Computed values

* Dy<sub>3</sub>Ga<sub>5</sub>O<sub>12</sub> (dysprosium gallium garnet) [#230], (100) facet: r2SCAN meta-GGA (remark: may be polar) surface energy 1.7 J/m²
* HfIr<sub>2</sub> [#65]: r2SCAN meta-GGA density 19.52 g/cm³, energy above competing phases -6 meV/atom, cohesive energy 7.79 eV/atom, states at Fermi level 0.54 per eV per atom
* SmPtSn [#189]: r2SCAN, with independent particles film's extinction coefficient k at 193 nm 2.10, film's refractive index n at 193 nm 1.40
* Gd<sub>3</sub>CuO<sub>6</sub>(110) surface [#2]: r2SCAN meta-GGA surface energy 1.1 J/m²
* Cu<sub>3</sub>SiO<sub>4</sub> [#121]: r2SCAN+U with the gap of HSE06, with independent particles film's extinction coefficient k at 248 nm 0.16, film's refractive index n at 248 nm 1.95
* RhTe<sub>2</sub> (rhodium ditelluride) [#205]: r2SCAN+rVV10 width of the hyperbolic range of photon energy 0.00 eV, chroma C* 2, lightness L* 75, redness a* 0.00, yellowness b* -2, least plasma energy over polarisations 4.01 eV
* YAgIn2 [I4/mmm]: r2SCAN meta-GGA phonon-limited resistivity at 300 K along the best direction in r2SCAN 14.42 μΩ cm
* Al<sub>4</sub>Cr<sub>2</sub>O<sub>9</sub> [#165]: r2SCAN+U density 4.42 g/cm³